DFT results

We ran HSE06+D3 on CS₂ in #136 and found that its wavenumber of the lowest-lying optical phonon at the Brillouin zone centre (negative if imaginary) is 37.18 cm^-1.

We ran PET-OMat-S (machine-learned potential) on Mn4CuC2As in P-6m2 and found that its wavenumber of the lowest-lying optical phonon at the Brillouin zone centre (negative if imaginary) is 57.98 cm^-1.

We ran MACE-MPA-0 (machine-learned potential) on Al₂Ge₂O₇ in #96 and found that its wavenumber of the lowest-lying optical phonon at the Brillouin zone centre (negative if imaginary) is -135.9 cm^-1.

We ran PET-OMat-S (machine-learned potential) on Sr2InBi5 in I4/mmm and found that its wavenumber of the lowest-lying optical phonon at the Brillouin zone centre (negative if imaginary) is 24.26 cm^-1.

When TiNb2C2 in P4/mbm is calculated with PET-OMat-S (machine-learned potential), the wavenumber of the lowest-lying optical phonon at the Brillouin zone centre (negative if imaginary) is 129.3 cm^-1.

We ran r²SCAN on LaHgGa₂Al₄ in #123 and found that its wavenumber of the lowest-lying optical phonon at the Brillouin zone centre (negative if imaginary) is 54.16 cm^-1.

When Ti₄RuPd in #123 is calculated with MACE-MPA-0 (machine-learned potential), the wavenumber of the lowest-lying optical phonon at the Brillouin zone centre (negative if imaginary) is 91.68 cm^-1.

We ran PET-OMat-S (machine-learned potential) on CaCdMg4Cu4 in P-1 and found that its wavenumber of the lowest-lying optical phonon at the Brillouin zone centre (negative if imaginary) is 51.44 cm^-1.

We ran PBEsol on Al3S4 in Fd-3m and found that its wavenumber of the lowest-lying optical phonon at the Brillouin zone centre (negative if imaginary) is 124.5 cm^-1.

When La₂MnAlO₆ in #148 is calculated with MACE-MPA-0 (machine-learned potential), the wavenumber of the lowest-lying optical phonon at the Brillouin zone centre (negative if imaginary) is -176.4 cm^-1.

When Hf3Ti3CoSb2 in P-62m is calculated with PET-OMat-S (machine-learned potential), the wavenumber of the lowest-lying optical phonon at the Brillouin zone centre (negative if imaginary) is 83.63 cm^-1.

When FeNiPt₂ in #2 is calculated with PBEsol, the wavenumber of the lowest-lying optical phonon at the Brillouin zone centre (negative if imaginary) is 73.54 cm^-1.

We ran PET-MAD-S 1.6+D3(BJ) (machine-learned potential) on Sb₂Ga₂SSe₅ in #8 and found that its wavenumber of the lowest-lying optical phonon at the Brillouin zone centre (negative if imaginary) is 23.78 cm^-1.

We ran SevenNet-0 (machine-learned potential) on MnWN2 in P63/mmc and found that its wavenumber of the lowest-lying optical phonon at the Brillouin zone centre (negative if imaginary) is 61.61 cm^-1.

We ran rev-vdW-DF2 on CaNb2In4 in I4/mmm and found that its wavenumber of the lowest-lying optical phonon at the Brillouin zone centre (negative if imaginary) is 59.24 cm^-1.

When Pt7Co in Fm-3m is calculated with HSE06 (remark: doubtful), the wavenumber of the lowest-lying optical phonon at the Brillouin zone centre (negative if imaginary) is 80.63 cm^-1.

We ran PET-MAD-S 1.6+D3(BJ) (machine-learned potential) on C₄Br₄S₃ in #2 and found that its wavenumber of the lowest-lying optical phonon at the Brillouin zone centre (negative if imaginary) is 25.28 cm^-1.

We ran r²SCAN+D3(BJ) on C3H3IN2O3 in P21/m (at 3 GPa) and found that its wavenumber of the lowest-lying optical phonon at the Brillouin zone centre (negative if imaginary) is 52.87 cm^-1.

We ran PET-OMat-S (machine-learned potential) on BaVP₂ in #129 and found that its wavenumber of the lowest-lying optical phonon at the Brillouin zone centre (negative if imaginary) is -184.7 cm^-1.

We ran r²SCAN on Ru7Si2O12 in C2/c (remark: doubtful: the cells may be in different spin or electronic states, so their differences needn't come from the stated change) and found that its wavenumber of the lowest-lying optical phonon at the Brillouin zone centre (negative if imaginary) is 40.61 cm^-1.

We ran PET-MAD-S 1.6 (machine-learned potential) on Ag₉Au in #47 and found that its wavenumber of the lowest-lying optical phonon at the Brillouin zone centre (negative if imaginary) is 26.34 cm^-1.

We ran MACE-MPA-0 (machine-learned potential) on NiFe6Ge6 in Immm and found that its wavenumber of the lowest-lying optical phonon at the Brillouin zone centre (negative if imaginary) is -143.8 cm^-1.

When Ni₄BiSn₂Sb in #139 is calculated with PET-OMat-S (machine-learned potential), the wavenumber of the lowest-lying optical phonon at the Brillouin zone centre (negative if imaginary) is -87.85 cm^-1.

When Fe₃Al₂B₂ in #65 is calculated with MACE-MPA-0 (machine-learned potential), the wavenumber of the lowest-lying optical phonon at the Brillouin zone centre (negative if imaginary) is 137.6 cm^-1.